bilayer of a-SiO2 on top of a-InGaZnO4, Ga atom (bonded to 5 O at 1.87 to 2.04 Å; bonded to the added O; 3.0 Å into the amorphous InGaZnO4 from the interface) at interstitial O (charge -2; 1.8 Å into the amorphous InGaZnO4 from the interface) in a stack
functional: r²SCAN ΔSCF on HSE06 geometries
remark: atoms' shifts narrowly missed their lab check; one small model of the interface; includes a wider rearrangement of the stack
Ga 2p core-level shift (CLS) referenced to the same atom in the defect-free cell: -0.94 eV

N2H4* → 2 NH2* on Cp-precovered Ir(211) (1.6 Cp/nm²), periodic surface cell of 1.82 square nanometres
functional: harmonic transition-state theory on RPBE//rev-vdW-DF2
remark: any barrier to entering the layer is left out
log10 of the unblocked reaction probability per gas-surface encounter at 300 °C (no blocking by the layer): 0.0

the reaction Rh(hfac)(CO)2* → Rh(CO)2* + hfac* on Rh(111) precovered with 4.5 C2H5 per nm², 1.57 nm² cell, hfac: hexafluoroacetylacetonate
functional: harmonic transition-state theory on rev-vdW-DF2
remark: this method missed its lab check on clean surfaces' barriers; may be too fast, as any rise to the separated fragments isn't counted
log10 of the rate constant of the forward reaction in s⁻¹ at 200 °C: -8.6
log10 of the rate constant of the forward reaction in s⁻¹ at 300 °C: -5.1
log10 of the rate constant of the forward reaction in s⁻¹ at 400 °C: -2.6
log10 of the unblocked reaction probability per gas-surface encounter at 300 °C (no blocking by the layer): -4.4

anatase TiO2/SiO2 (001) superlattice, 2/1 period, free-standing, C2/c, ideal anatase parent axes, a ≤ b, one domain at 0 K, constant strain
functional: DFT-LDA
remark: the same calculation in r2SCAN+rVV10 missed its lab check
lowest principal value of the static dielectric constant κ: 12.5
second-largest principal static dielectric constant: 17.7
ε_static (largest eigenvalue): 18.1

cubic Y2O3 in Ia-3, nearest-neighbor Ca_Y–N_O pair, charge -1, spin 1/2, on the Y site with 6 O at a mean 2.28 Å, about C1 symmetry, nucleus: Ca with 5 O at 2.29 to 2.41 Å and 1 N at 2.51 Å, part of the defect, 2.51 Å from the atom with the most spin
functional: PBEsol on HSE06 geometries
remark: the isotropic part lacks core polarization
isotropic ⁴³Ca hyperfine coupling a: -7.09 MHz
anisotropic ⁴³Ca hyperfine constant b (A∥ = a + 2b): -3.13 MHz

dimerized Si(100) (2×1) fully covered by NH2/H pairs, one per dimer, with the NH2 groups in line along one side of the row, surface Si atom (bonded to H and 2 Si, and to F of the adsorbate; 1.6 Å below the adsorbate-free surface's top heavy atom) beside reacted SF6 (split into F4S (with no bond to the surface) and 2 × F (on Si)), 0.85 nm⁻² coverage
functional: r²SCAN ΔSCF on r²SCAN+rVV10 geometries
remark: its lab check passed, but had no case like this; other products may be lower
Si 2p3/2 BE (vs. E_vac of the adsorbate-free surface, one-point calibration to experiment): 104.68 eV
Si 2p3/2 BE shift from the substrate signal: 1.44 eV
initial-state contribution to the substrate-referenced silicon 2p3/2 binding-energy shift: 0.80 eV
final-state (screening) contribution to the Si 2p3/2 binding energy shift from the substrate line: 0.64 eV

perovskite SrZrO3 with 1 Cd for Sr in 8 formula units, stress-free, space group Pm, pseudocubic axes a ≤ b ≤ c, single domain at 0 K and fixed strain
functional: DFT-LDA
remark: the same calculation in r2SCAN+rVV10 missed its lab check; the cell is polar, so this may be a frozen ferroelectric's response
Tr(ε_static)/3: 32.9
zero-frequency relative permittivity along a: 33.6
static dielectric tensor component ε_bb: 31.3
static ε_r along c: 33.7

AlN, Cr_Al, charge -1, spin 2, about C3v symmetry, nucleus: Al with 4 N at 1.85 to 1.91 Å, 3.08 Å from the atom with the most spin, mean of 3 alike
functional: HSE
remark: the isotropic part lacks core polarization
smallest-magnitude principal value of the ²⁷Al hyperfine tensor: 1.52 MHz
intermediate-magnitude principal component of A(²⁷Al): 1.59 MHz
largest-magnitude principal value of the ²⁷Al hyperfine tensor: 3.57 MHz

α-quartz SiO2(0001) with 9.7 nm⁻² geminal silanols, after Cl substitution of 6.3 nm⁻² OH, in-plane supercell area: 1.44 nm2
functional: r²SCAN+rVV10
remark: a rebuilt layer, which a real surface needn't reach
valence band maximum of the slab's upper half relative to vacuum: -8.41 eV
LUMO energy of the top half of the slab with respect to the vacuum level: -1.55 eV

Ge(100)-(2×1):I with one I on each dimer atom, etch step (*Ge)2(*GeI)GeI + H2O(g) + H2O(g) → (*Ge)2(*GeI)Ge(OH) + HI(g) + H2O(g) (H2O replacing I, with a second H2O as the proton's relay), in-plane supercell area: 1.28 nm2
functional: rev-vdW-DF2//r²SCAN+rVV10
remark: r2SCAN+rVV10 missed its lab check on barriers; the saddle covers only part of the step
activation energy from the adsorbed state: 0.79 eV
transition-state energy vs. reactants at infinite separation: 0.35 eV
reverse activation energy from an intermediate: 0.67 eV
E_a,overall (largest rise from any state to a later one, incl. desorption): 1.13 eV

a single Ir adatom on Hf(0001)
functional: r²SCAN+rVV10
remark: this method missed its lab check on barriers; the program warned about an electronic state; the slab's magnetism may be an artefact
minimum activation energy for surface diffusion by hopping: 0.342 eV

amorphous Ga-Zn oxide (Ga:Zn = 1:2), O atom (bonded to 3 Ga; 2.05 Å from the defect) at an O vacancy with one H 2.8 Å away (charge -1; as H on metal; the missing O was bonded to 3 Ga; the metals nearest to the vacant site are Ga at 1.5 Å, Ga at 1.6 Å, Ga at 2.5 Å, Zn at 3.3 Å and Zn at 3.7 Å)
functional: r²SCAN
remark: such values missed their lab check; a learned potential made the glass; metals trap two of the electrons, and in HSE06 such forms are almost never as stable as charge +1
NQCC C_Q for ¹⁷O: 5.66 MHz
asymmetry parameter of the nuclear quadrupole interaction: 0.31

rutile (TiO2), Cr_Ti, charge +1, spin 1/2, about C1 symmetry, nucleus: O with 1 Cr at 1.90 Å and 2 Ti at 1.92 to 2.07 Å, 1.9 Å from the atom with the most spin
functional: PBEsol on HSE06 geometries
¹⁷O A_iso: 2.58 MHz
electron–nuclear dipolar coupling constant T for ¹⁷O (A∥ = A_iso + 2T): -5.51 MHz
¹⁷O quadrupole coupling constant: -2.72 MHz
Voronoi spin population of the atom: 0.010 electrons

MoN in Pnma, C_i, a further low-energy position, kick-out configuration with C in place of N and host N off its regular sites, C neighboring 6 Mo and lying 0.07 Å off the closest ideal N site
functional: r²SCAN
minimum C-Mo distance: 2.10 Å

H_i near the HfO2/InAs(001) interface with In termination, 2.1 Å into the InAs from interface 1, the upper cation-terminated (001) face of InAs against HfO2, bonded to 1 As at charge +1, bonded to 1 In at charge -1, Fermi level at the VBM of InAs, against H2 molecules
functional: HSE
remark: one site in one model; not checked against measurements
formation energy for a defect charge of +1: -0.06 eV
formation energy for a defect charge of 0: 1.12 eV
formation energy for a defect charge of -1: 2.00 eV

Al7ScN8 in Cm, Au_Sc, chemically ordered alloy
functional: DD-RSH-CAM
remark: this charge state isn't settled
nearest-neighbor Au-N distance (charge state +4): 1.90 Å
Au displacement from the ideal lattice site, charge state +4: 0.85 Å

bromellite (BeO), Li_Be, net magnetization 1 μB (q = 0), 0 μB (q = -1)
functional: r²SCAN
remark: from an extrapolated curve; such barriers missed their lab check, and real ones can be far lower
classical hole trapping barrier from configuration-coordinate potential energy curves, defect charge -1 before capture: 0.01 eV
Marcus hole-capture barrier, q = -1: 0.03 eV

NiSi in Pnma, randomly placed Nb atoms on Ni sites, 12.0 per 100 lattice sites, or 24% of the Ni sites
functional: r²SCAN on PBEsol geometries
remark: the lattice partly rebuilt itself on relaxing; a cell changed shape, which a film might not allow; not fully relaxed
approximate Ni share of the projected DOS at the Fermi level: 56 %
approximate Si share of the projected DOS at the Fermi level: 14 %
approximate Nb share of the projected DOS at the Fermi level: 30 %

ZB GaN containing 4.17% zinc and 4.17% tin (cation basis), no applied stress, one SQS realization with cell contents Ga44Zn2Sn2N48
functional: HSE06 on r²SCAN+rVV10 geometries
remark: this method missed its lab check
calculated E_g (counting any defect levels): 2.27 eV

carbon substituting for oxygen together with added hydrogen near the amorphous Al2O3/amorphous InGa3Zn2O8 interface, at a depth of 1.0 Å in amorphous InGa3Zn2O8 from interface 1
functional: r²SCAN
remark: one site in one model; one charge is only metastable; the glass itself may hold the carrier; the passivant doesn't stay bonded at the defect; includes a wider rearrangement of the stack; an unsure charge correction; its depth differs with its charge; the same calculation in HSE06 missed its lab check
thermodynamic transition level ε(+7/-1) relative to the valence band maximum of amorphous InGa3Zn2O8: 1.90 eV

amorphous oxide of In and Zn in the atomic ratio 2:1, O atom (bonded to 2 In and 2 Zn; 3.78 Å from the defect) at an O vacancy (charge +2; the missing O was bonded to 2 In and 1 Zn; nearest metals In at 2.4 Å, Zn at 2.6 Å, In at 2.8 Å, In at 3.0 Å and In at 3.1 Å)
functional: r²SCAN
remark: not checked against measurements; a learned potential made the glass; without the cell's charged background, about 0.2 eV higher per unit of positive charge; with the core hole its sign may differ
O 1s binding energy shift in the initial-state approximation, relative to the O mean in the pristine film: -0.15 eV
change in the atom's initial-state O 1s binding energy on introducing the defect: -0.22 eV

Cu replacing Co at the coincidence-site interface joining the (001) face of B20 CoSi to the Ta-terminated (0001) face of WC-structured TaN, substituting for Co 0.9 Å from the interface plane, one solute atom per 1.54 nm², matched at 8:21 surface cells, rotated by 0°, TaN strained by -0.5% and -1.5%
functional: r²SCAN
remark: not checked against measurements; an idealized interface, with no sites tried inside the TaN; r2SCAN probably overstates its magnetism; the host has moments that may be an artifact; the interface was relaxed in a higher electronic state
bulk-to-segregation-site energy difference for the solute, substitutional in bulk CoSi as reference (negative = exothermic segregation): -0.18 eV

monoclinic HfO2 in P21/c, Y on Hf's site next to interstitial H, charge -1, spin 1/2, about C1 symmetry, nucleus: Hf with 7 O at 2.04 to 2.26 Å, 5.64 Å from the atom with the most spin
functional: r²SCAN on HSE06 geometries
remark: hardly checked against measurements for such a metal; this charge is never the stable one; the orbital term is left out, and may be large; the isotropic part lacks core polarization
A_iso(¹⁷⁷Hf): 14.8 MHz
dipolar ¹⁷⁷Hf hyperfine coupling constant T (A∥ = a_iso + 2T): -0.39 MHz

bare Ag(111) substrate, ordered monolayer of the carboxylic acid C11H5F17O2 (R-COOH → RCOO* + ½ H2, R = 1H,1H,2H,2H-perfluorodecyl)
functional: rev-vdW-DF2
remark: this kind of calculation missed its lab check
molecular areal density of lowest energy per molecule (candidates 2.32, 2.78 and 3.47): 3.47 molecules/nm²

ZrHfO4 in Pc, nearest-neighbor F_O–Sc_Hf pair, polar orthorhombic phase, Hf and Zr in alternate (001) planes, charge +1, spin 1/2, on the O site with 2 Hf and 1 Zr at a mean 2.11 Å, about C1 symmetry, nucleus: Sc with 6 O at 2.07 to 2.25 Å and 1 F at 2.15 Å, part of the defect, 2.25 Å from the atom with the most spin
functional: PBEsol on HSE06 geometries
remark: not checked against measurements; a lower, rearranged state exists
e²qQ/h of ⁴⁵Sc: 15.3 MHz

H3PO4-mediated Sn–O bond scission in aqueous Sn(CH3)2(OH)-OSn(OH)2CH3 (a molecular model of a tin-oxo photoresist), plus 3 explicit H2O, etchant conc. 1 M, route beginning with attachment of the incoming group to the metal
functional: ωB97M-V/SMD//B3LYP-D4
remark: this method missed its lab check; includes the metal's uptake of water; the metal may hold too few waters; forms with a further bridge, which can be much lower, were left out
reactant complex (RC) electronic energy relative to infinitely separated reactants: -119.8 kJ mol⁻¹
electronic energy of the first transition state relative to the separated reactants (Sn-O forms and Sn-O breaks): -97.5 kJ/mol
electronic energy of the uncleaved intermediate with a new non-water group attached to the metal, relative to the sum of the isolated reactant energies: -130.3 kJ mol⁻¹
electronic energy of the post-reactive complex measured from the reactants at infinite separation: -128.6 kJ mol⁻¹

Ga2O3 with an amorphous structure, O atom (bonded to 3 Ga; 3.97 Å from the defect) at an O vacancy (charge +2; the missing O was bonded to 4 Ga; nearest metals Ga at 2.1 Å, Ga at 2.2 Å, Ga at 2.3 Å, Ga at 2.5 Å and Ga at 3.4 Å)
functional: LAK on r²SCAN geometries
remark: such values missed their lab check; a learned potential made the glass
NQCC C_Q for ¹⁷O: 4.45 MHz

luzonite AlGa3As4 in P-43m, Mn_Ga, chemically ordered alloy
functional: r²SCAN with HSE06 band edges
remark: not converged with the cell's size; less sure for a partly filled d or f shell; this method missed its lab check
(0/-) acceptor level above the valence band: 0.20 eV
(0/-) acceptor level below the conduction band: 1.47 eV

HfAl3 in I4/mmm, suspended 0.94 nm diameter [001]-oriented nanowire, D0₂₂ phase, 36 atoms per 1D cell, Al27Hf9, 300 K, j ∥ wire axis
functional: r²SCAN
remark: not checked against measurements; partly reconstructed from the ideal cut; a lower structure may have been missed; very sensitive to the Fermi level
ballistic conductance G_b: 2.01 G₀
specific ballistic conductance G_b/A: 0.226 ×10¹⁵ S/m²
specific ballistic conductance (G/A) divided by its bulk value: 0.477
conductivity relative to bulk at the same constant relaxation time: 0.136

amorphous In-Ga-Zn oxide (In:Ga:Zn = 2:3:1), Ga atom (bonded to 4 O at 1.84 to 1.91 Å), defect-free, quenched sample 4
functional: r²SCAN with semicore states
remark: such values missed their lab check; a learned potential made the glass
NQCC C_Q for Ga-71: 13.1 MHz

(100) ScF3 at the fivefold site, ligand transfer F* + HI → I* + HF, which hands I to a top Sc atom (originally bonded to 5 F), in-plane supercell area: 1.62 nm2
functional: ωB97M-V//r²SCAN+rVV10
remark: not checked against measurements
reaction energy from the separated reactants to the separated products: -0.05 eV
energy of reaction from the isolated reactants to the adsorbed products, without desorption: -0.26 eV
energy to desorb the gaseous product: 0.21 eV

amorphous mixed oxide of indium, gallium and zinc in the atomic proportions 5:1:6, O atom (bonded to 2 In, 1 Ga and 1 Zn at 1.86 to 2.48 Å), quenched sample no. 7, free of defects
functional: LAK on r²SCAN geometries
remark: such values missed their lab check; a learned potential made the glass
NQCC C_Q for ¹⁷O: 2.65 MHz